Simulation summary

r²SCAN on r²SCAN+rVV10 geometries predicts that a free-standing (-111) slab of monoclinic (P21/c) HfO2 with 6 cation layers (neodymium doping in the outermost cation plane, 2 Nd in place of Hf plus 1 O vacancy per 44 Å², bare surfaces) (remark: the same calculation in r2SCAN+rVV10 missed its lab check) has a segregation energy from the film's middle (negative if favorable) of -1.468 eV per Nd.